Calculated properties

rock-salt NaF(001) surface (No. 225), 11.3 Å thick film by PBE => ionization potential 6.8 eV
AlIn<sub>2</sub>As<sub>3</sub>(100) surface (No. 119), 4.3 Å thick film by RPBE+D3 => ionization potential 5.2 eV
Ta<sub>2</sub>O<sub>5</sub>(110) surface (No. 65), 3.7 Å thick film by PBE => ionization potential 6.8 eV
InGaSe2 (C2/m), sheet, 3 layers by PBE+D3(BJ) => ionization potential 5.3 eV
β-GaSe (No. 194), freestanding sheet, layer number N = 1 by LDA => ionization potential 6.1 eV [lab value: GaSe (phase not stated): ionisation energy = 5.4 eV]
CuLiH<sub>2</sub>(110) surface (No. 122), 9.0 Å thick film by PBE => ionization potential 4.2 eV
Mo<sub>2</sub>WS<sub>2</sub>Se<sub>4</sub> (No. 8), freestanding sheet, 2-layer by HSE06@PBE (remark: doubtful) => ionization potential 5.2 eV
ordered Hf<sub>0.5</sub>Zr<sub>0.5</sub>Se<sub>2</sub>, freestanding sheet by PBE => ionization potential 5.5 eV
ordered Mg<sub>0.75</sub>Zn<sub>0.25</sub>O(11-20) surface (No. 166), 6.0 Å thick film by PBEsol => ionization potential 4.8 eV
hexagonal CdSe(10-10) surface, 15.2 Å thick film by WC => ionization potential 5.8 eV [lab value: CdSe (P63mc): ionisation energy = 6.65 eV]
TiS<sub>2</sub> (No. 194), freestanding sheet, 4-layer by HSE06 => ionization potential 6.8 eV
t-HfO<sub>2</sub>(100) surface, 3.6 Å thick film by HSE06@PBE => ionization potential 7.3 eV